Calculated properties

crystal	system	method	remark	log10 of the uptake rate on W2N(001) over that on SiO2 at 150 °C
bare tetragonal W2N(001), of the β-Mo2N type versus amorphous SiO2 with 4.1 OH per nm²	initial uptake of tricarbonyl(trimethylenemethane)ruthenium with no inhibitor, precursor at 10 Pa	transition-state theory on r²SCAN+rVV10 (no better than guessing on published processes)	this method missed its lab check on sticking probabilities; first steps on ideal surfaces, not a film's selectivity; one patch of a glass that a learned potential made; the reference surface relaxed to a lower form; the slab has a lower form; this approach missed its lab check on selectivity; uptake on W2N(001) may be too high	7.6